Simulation summary

crystal	case	theory	remark	reactive adsorption energy from the gas (negative if exothermic) [eV]
InMe3 adsorbed on β-Si3N4(0001) with 6.0 Cl and 6.0 NH per nm²	coverage 0.67 per nm², reacted: split into InC2H6Cl (with Cl from the surface, unbound) and CH3 (on Si), 1 In-C bond opened	RPBE-D3//r²SCAN+rVV10	not checked against measurements; other products may be lower	-1.20
F$_2$ + bare rutile SnO$_2$(110) system	coverage 0.78 per nm², reacted: split into 2 × F (on Sn), 1 F-F bond opened	ωB97M-V//r²SCAN+rVV10	not checked against measurements; depends on the slab's thickness	-4.39
SiMe3Cl adsorbed on amorphous Ta2O5 with 4.7 OH per nm²	coverage 0.79 per nm², reacted: split into SiC3H9 (on O) and Cl (unbound), 1 Si-Cl bond opened	ωB97M-V//r²SCAN+rVV10	not checked against measurements; one small patch, and a learned potential made the glass; the surface is metastable, as it has a lower form; other products may be lower	-1.43
H$_2$O$_2$ on Si(110) terminated by one H atom per surface Si atom	coverage 0.80 per nm², reacted: split into 2 × OH (on Si), 1 O-O bond opened	r²SCAN+rVV10	not checked against measurements; other products may be lower	-4.45
clean AlN(10$\bar{1}$0) with adsorbed BF$_3$	coverage 1.08 per nm², reacted: split into BF2 (on Al and N) and F (on Al), 1 B-F bond opened	ωB97M-V//r²SCAN+rVV10	not checked against measurements; other products may be lower	-3.58
HBr adsorbed on the clean Cu(110) surface	coverage 0.93 per nm², reacted: split into Br (on Cu) and H (on Cu), 1 Br-H bond opened	r²SCAN+rVV10	this method missed its lab check	-2.19
OH on pristine WC(0001) with an outermost W layer	coverage 1.14 per nm², reacted: split into O (on W) and H (on W), 1 O-H bond opened	RPBE	the same calculation in r2SCAN+rVV10 missed its lab check; other products may be lower	-5.09
GaMe3 adsorbed on GaN(0001), with three Cl for every four top Ga atoms	coverage 0.95 per nm², reacted: split into GaC2H6Cl (with Cl from the surface, unbound) and CH3 (on Ga), 1 Ga-C bond opened	ωB97M-V//r²SCAN+rVV10	not checked against measurements; the slab has an unscreened polarization field; other products may be lower	-0.91
GeH$_4$ on the fluorinated rutile TiO$_2$(110) surface carrying 5.2 terminal and 5.2 bridging F atoms per nm²	coverage 0.87 per nm², reacted: split into GeH2F2 (with F2 from the surface, unbound) and H2 (unbound), 2 Ge-H bonds opened and 1 H-H bond formed	RPBE-D3//r²SCAN+rVV10	not checked against measurements; electrons probably enter the slab's conduction band, so it's sensitive to the cell and method; depends on the slab's thickness; the surface is metastable, as it has a lower form; other products may be lower	-1.13